DFT results

At the r2SCAN level, Ta4Ni2N [Fd-3m, #227] shows an unscreened free-carrier plasma energy ħω_p of 2.24 eV, a lowest bulk plasmon energy of 21.32 eV, an absorptance averaged over the solar spectrum in the opaque limit of 45 %, a daylight transmittance of a 10 nm film of 21 % and an average interband ε₂ between 800 and 2500 nm of 38.